| compound | space group | theory | E_form [eV per atom] | expt. |
|---|---|---|---|---|
| Y2Te3 | Fddd | r2SCAN+rVV10 | -1.7 | - |
| rhombohedral bismuth aluminum oxide (BiAlO3) | R3m, no. 160 | DFT-r2SCAN | -2.3 | - |
| monoclinic lead titanium oxide (PbTi2O6) | C2/m, no. 12 | DFT-r2SCAN | -2.5 | - |
| orthorhombic niobium nickel boride (NbNiB2) | Pnma, no. 62 | DFT-r2SCAN | -0.7 | - |
| hexagonal CrMoSe2S2 | P-6m2, no. 187 | r2SCAN+rVV10 | -0.8 | - |
| monoclinic yttrium cobalt palladium oxide (Y2CoPdO6) | P21/c, no. 14 | r2SCAN+U | -2.5 | - |
| rhombohedral silver nickel fluoride (Ag6NiF12) | R-3, no. 148 | r2SCAN+U | -1.4 | - |
| CaBi2Ta2O9 | Cmc21 | DFT-r2SCAN | -2.6 | - |
| hexagonal GST-225 | P-3m1, no. 164 | r2SCAN+rVV10 | -0.1 | formation enthalpy -96.16 kJ/mol (layered tetradymite-like, 298 K, silver-saturated, extrapolated from 455-505 K, EMF of galvanic cells) |
| trigonal calcium tantalum oxide (Ca5Ta4O15) | P-3c1, no. 165 | DFT-r2SCAN | -3.3 | - |
| monoclinic iron hafnium chloride (FeHfCl6) | C2/c, no. 15 | r2SCAN+U+rVV10 | -1.8 | - |
| monoclinic silver aluminum bromide (Ag2AlBr5) | C2/c, no. 15 | r2SCAN+rVV10 | -0.8 | - |
| weberite Na2NiGaF7 | - | r2SCAN+U | -2.8 | - |
| clinopyroxene NaMnGe2O6 | - | r2SCAN+U | -2.0 | - |
| alpha-NaFeO2-type KCeS2 | - | r2SCAN+rVV10 | -2.1 | - |
| FeVF6 | R-3 | r2SCAN+U | -2.9 | - |